Q: What does r2SCAN+rVV10 give for Ga1 Sr3 Zn1 (space group Cmcm, no. 63)?
A: The exfoliation energy is 49.5 meV/Å², the exfoliation energy is 151 meV/atom, the layer states at Fermi level is 0.64 per eV per atom, the layer work function is 2.83 eV and the layer net moment is 0.49 μB per formula unit.

Q: What does r2SCAN+rVV10 give for Tm(NO3)3 (space group P21/c) (remark: 4f levels left out)?
A: The exfoliation energy is 15.9 meV/Å², the exfoliation energy is 17 meV/atom, the layer ionisation energy is 8.63 eV, the layer electron affinity is 4.73 eV and the layer thickness between outermost nuclei is 9.58 Å.